Computed values

r²SCAN+rVV10 predicts that the reaction CoCp2 → C10H9Co* + H* (by C-H scission; CoCp2 = bis(cyclopentadienyl)cobalt) at a full inhibitor layer of aniline (bound by aniline → C6H6N* + ½ H2; 2.0 per nm²), less one molecule per cell, on clean Co(0001) (supercell area of 1.47 nm²) (remark: not checked against measurements; an unconfirmed saddle) has a saddle-point energy relative to the isolated reactants of -0.66 eV, a surface reaction barrier starting from the adsorbed state of 0.37 eV and a TS energy on the inhibited surface relative to that on the uninhibited surface, each at its best site of 0.35 eV. rev-vdW-DF2 on r²SCAN+rVV10 geometries predicts that the reaction Si-O + HF → Si-F + H-O of one molecule with one Si-O bond in amorphous silicon oxycarbide with 9% C and no H (modelled as Si42C10O64) (mean over 3 typical bonds) (remark: barely checked against measurements; the glass is a bond-switching model; probably about 0.2 eV too low, to judge by coupled cluster on molecules; at some sites the attacked bond doesn't fully break; at some sites a higher saddle may lie on the way) has an energy of the transition state with respect to the separated reactants (free molecule and glass) of 0.87 eV and an activation energy relative to the molecule's lowest-energy state next to the bond of 1.21 eV. HSE06-D3(BJ)//r²SCAN+rVV10 predicts that the reaction MoCl5 → MoCl4* + Cl* at a full inhibitor layer of butanethiol (bound by BuSH + OH* → C4H9S* + H2O; 3.3 per nm²) on amorphous HfO2 with 6.7 OH per nm² (1.19 nm² cell) (remark: not checked against measurements; from a constrained structure, not a true saddle; one patch of a glass that a learned potential made) has a saddle-point energy relative to the isolated reactants of -0.46 eV, a surface reaction barrier starting from the adsorbed state of 1.28 eV and a TS energy on the inhibited surface relative to that on the uninhibited surface, each at its best site of 2.44 eV. r²SCAN+rVV10 predicts that the reaction RuCpEt(CO)2 → C9H9O2Ru* + H* (by C-H scission; RuCpEt(CO)2 = dicarbonyl(cyclopentadienyl)(ethyl)ruthenium) at a full inhibitor layer of butanethiol (bound by BuSH → C4H9S* + ½ H2; 5.7 per nm²), less one molecule per cell, on bare Ru(0001) (1.57 nm² cell) (remark: not checked against measurements; an unconfirmed saddle) has a saddle-point energy relative to the isolated reactants of 0.73 eV, a surface reaction barrier starting from the adsorbed state of 1.33 eV and a TS energy on the inhibited surface relative to that on the uninhibited surface, each at its best site of 3.77 eV. r²SCAN+rVV10 gives the reaction O-H* + Ru(EtCp)2 → O-Ru(EtCp)* + EtCpH (Ru(EtCp)2 = bis(ethylcyclopentadienyl)ruthenium) at a full inhibitor layer of (dimethylamino)trimethylsilane (bound by SiMe3(NMe2) + H* → SiC3H9* + C2H7N; 3.9 per nm²), less one molecule per cell, on amorphous Ta₂O₅ surface with an OH density of 4.7 nm⁻² (supercell area of 1.27 nm²) (remark: not checked against measurements; one patch of a glass that a learned potential made; the slab has a lower form) a saddle-point energy relative to the isolated reactants of 1.83 eV, a TS energy on the inhibited surface relative to that on the uninhibited surface, each at its best site of 1.70 eV, a final-state energy with products adsorbed, relative to reactants at infinite separation of 1.15 eV and an energy of the separated products relative to the separated reactants of 2.00 eV. HSE06-D3(BJ)//r²SCAN+rVV10 gives the reaction O-H* + HfCl4 → O-HfCl3* + HCl at a full inhibitor layer of bis(dimethylamino)dimethylsilane (bound by SiMe2(NMe2)2 + H* → SiC4H12N* + C2H7N; 2.0 per nm²) on β-Si₃N₄(0001) with 6.0 × 10¹⁴ cm⁻² OH and 6.0 × 10¹⁴ cm⁻² NH (supercell area of 1.50 nm²) (remark: not checked against measurements; the slab has a lower form) a saddle-point energy relative to the isolated reactants of 0.50 eV, a surface reaction barrier starting from the adsorbed state of 1.38 eV, a TS energy on the inhibited surface relative to that on the uninhibited surface, each at its best site of 0.47 eV, a final-state energy with products adsorbed, relative to reactants at infinite separation of 0.41 eV and an energy of the separated products relative to the separated reactants of 0.46 eV. rev-vdW-DF2//r²SCAN+rVV10 gives the reaction [CH3O3S]* + MoO2Cl2 → Cl* + [CH3O3S]MoO2Cl at a full inhibitor layer of methanesulfonic acid (bound by MeSO3H + OH* → CH3SO3* + H2O; 3.4 per nm²), less one molecule per cell, on amorphous SiO₂ surface with an OH density of 4.1 nm⁻² (supercell area of 1.45 nm²) (remark: not checked against measurements; one patch of a glass that a learned potential made; the slab has a lower form) a saddle-point energy relative to the isolated reactants of 0.92 eV, a surface reaction barrier starting from the adsorbed state of 1.52 eV, a final-state energy with products adsorbed, relative to reactants at infinite separation of -0.30 eV and an energy of the separated products relative to the separated reactants of 0.46 eV. r²SCAN+rVV10 predicts that the reaction Ru(tmm)(CO)3 → Ru(tmm)(CO)2* + CO* (Ru(tmm)(CO)3 = tricarbonyl(trimethylenemethane)ruthenium) at a full inhibitor layer of pyridine (bound by pyridine → C5H4N* + H*; 3.8 per nm²) on bare (001) face of TiSi₂ in the C54 structure (Strukturbericht notation) (supercell area of 1.57 nm²) (remark: not checked against measurements; from a constrained structure, not a true saddle; the slab has a lower form; the top may be a constrained point on the way into the layer) has a saddle-point energy relative to the isolated reactants of 1.75 eV and a TS energy on the inhibited surface relative to that on the uninhibited surface, each at its best site of 4.14 eV.